Computed values

1. MgTi2Mo (space group P4/mmm): PET-OMat-S (machine-learned potential) heat of formation -0.03 eV per atom
2. CaAuAs (space group I41md): mBEEF heat of formation -0.98 eV per atom
3. CaIrCu (space group Imma): r2SCAN meta-GGA heat of formation -0.37 eV per atom
4. PtPbPO6 (space group P312): MACE-MPA-0 (machine-learned potential) heat of formation -1.38 eV per atom
5. Sr2MgPbS4 (space group P2/m): DFT (PBEsol) heat of formation -1.54 eV per atom
6. Cu4Sn2Se3STe2 (space group P1): optPBE-vdW heat of formation -0.23 eV per atom
7. TiCrRu6 (space group P4/mmm): rMS-RPBEl heat of formation -0.03 eV per atom
8. CaLiPb (space group I4/mmm): PET-OMAD-S (machine-learned potential) heat of formation -0.44 eV per atom
9. FrCsRhF5 (space group Pmmm): rMS-RPBEl heat of formation -2.10 eV per atom
10. InGa3BSb5 (space group R3m): rMS-RPBEl heat of formation 0.09 eV per atom
11. NaScH4 (space group Cmcm): DFT-LDA (remark: doubtful: it relaxed to a cell whose proportions differ from the given one's by over 8%) heat of formation -0.31 eV per atom
12. LiMgPdSn (space group F-43m): r2SCAN meta-GGA heat of formation -0.60 eV per atom
13. Ca3VO4 (space group Cmmm): MS2 (remark: not the ground state; doubtful: it includes the strain energy of another functional's geometry) heat of formation -2.83 eV per atom
14. LiVPtZn (space group F-43m): PET-OMat-S (machine-learned potential) heat of formation -0.39 eV per atom
15. low-temperature orthorhombic sodium cyanide (space group Pmmn): MACE-MPA-0 (machine-learned potential) heat of formation -0.26 eV per atom; vs measured: NaCN (cubic, Fm-3m): formation enthalpy = -87.49 kJ/mol
16. Hf6SeS5 (space group P-62m): DFT-LDA (remark: doubtful: it includes the strain energy of another functional's geometry) heat of formation -1.60 eV per atom